Calculated properties

Compound, Space group, Case, Method, Remark, Result
alpha-Bi₂SeO₅, -, "(010)-plane biaxial strain: +4.5%, cell clamped out of plane", r2SCAN+D3(BJ), -, average nearest-neighbor distance 1.928 Å; minimum first-shell distance around Se 1.702 Å; maximum first-shell bond length around selenium 1.721 Å
CsRbLi2Br4, Imm2, +1.2% shear strain between [100] and [010], DFT-r2SCAN, -, average nearest-neighbor distance 2.780 Å; minimum first-shell distance around Li 2.478 Å; maximum first-shell bond length around lithium 2.612 Å
Ag2ZnO4, Fd-3m, on the lattice of Cu2ZnO4, DFT-r2SCAN, -, average nearest-neighbor distance 1.884 Å; mean distance between the silver site and the 6 closest atoms 2.059 Å
rhombohedral Ti₅Zr₂C₃N₄, "R3m, #160", "(0001)-plane biaxial strain: +2.4%, cell clamped out of plane", DFT-r2SCAN, -, average nearest-neighbor distance 2.206 Å; minimum first-shell distance around Zr 2.266 Å; maximum first-shell bond length around zirconium 2.350 Å
monoclinic Sn₅Fe₄Si₃, "C2, #5", in the unit cell of Fe₄Si₃Ge₅, DFT-PBEsol, -, average nearest-neighbor distance 2.209 Å; mean distance between the tin site and the 3 closest atoms 2.355 Å
NaYSSe, R3m, +4.5% shear strain between [0001] and [1-100], DFT-HSE06, -, average nearest-neighbor distance 2.789 Å; minimum first-shell distance around S 2.736 Å; maximum first-shell bond length around sulfur 3.024 Å
GaAlPAs, Pmm2, "-3% biaxial strain in the (001) plane, other dimensions held", DFT-PBEsol, -, average nearest-neighbor distance 2.345 Å; minimum first-shell distance around As 2.388 Å; maximum first-shell bond length around arsenic 2.393 Å
monoclinic SnVS₃Se, "Pm, #6", in the unit cell of TaSnS₃Se, r2SCAN+rVV10, -, average nearest-neighbor distance 2.457 Å; mean distance between the vanadium site and the 6 closest atoms 2.483 Å
orthorhombic AlInSe₃, "Cmc2₁, #36", "(010)-plane biaxial strain: +3%, cell clamped out of plane", HSE06+D3, -, average nearest-neighbor distance 2.470 Å; minimum first-shell distance around Al 2.388 Å; maximum first-shell bond length around aluminum 2.452 Å
tetragonal CoTa₅Si₂, "P4̄m2, #115", in the unit cell of V₅CoSi₂, DFT-r2SCAN, -, average nearest-neighbor distance 2.364 Å; mean distance between the tantalum site and the 14 closest atoms 2.681 Å
orthorhombic AlIn₄P₄Sb, "Imm2, #44", in the unit cell of In₄AlAs₄Sb, DFT-PBEsol, -, average nearest-neighbor distance 2.608 Å; mean distance between the phosphorus site and the 4 closest atoms 2.596 Å
zincite (ZnO), -, applied [112̄0]–[11̄00] shear of +1.5%, DFT-HSE06, -, average nearest-neighbor distance 1.982 Å; minimum first-shell distance around O 1.982 Å; maximum first-shell bond length around oxygen 1.992 Å
orthorhombic Sb₂MoO₆, "Aea2, #41", -, DFT-PBEsol, doubtful, average nearest-neighbor distance 1.890 Å; lattice parameter a 5.473 Å; b 15.85 Å; c lattice constant 5.721 Å; mean distance between the antimony site and the 6 closest atoms 2.387 Å
La4Au3Cu, Pmm2, on the lattice of La4Ir3Cu, DFT-r2SCAN, -, average nearest-neighbor distance 2.936 Å; average Au-site bond length (first coordination sphere) 3.029 Å
orthorhombic Ir₃SiO₈, "Immm, #71", in the unit cell of Ir₃RuO₈, DFT-r2SCAN, -, average nearest-neighbor distance 1.900 Å; mean distance between the silicon site and the 6 closest atoms 1.861 Å
cubic In₇Te, "Fm3̄m, #225", "+1.6% strain along [111], no Poisson relaxation", DFT-r2SCAN, -, average nearest-neighbor distance 3.400 Å; minimum first-shell distance around Te 3.400 Å; maximum first-shell bond length around tellurium 3.437 Å